According to r2SCAN, an O atom (bonded to 2 Ga and 1 Zn; 3.49 Å from the defect) at an O vacancy (charge 0; the missing O was bonded to 1 In, 1 Ga and 2 Zn; nearest metals In at 1.7 Å, Ga at 1.7 Å, Zn at 2.4 Å, Zn at 2.8 Å and In at 3.6 Å) in InGaZnO₄ in the amorphous state (remark: not checked against measurements; a learned potential made the glass; with the core hole its sign may differ) has an initial-state oxygen 1s core-electron binding energy minus its mean value in the film without defects of -0.07 eV and an initial-state O 1s core-level binding energy shift relative to the same atom in the defect-free structure of -0.27 eV.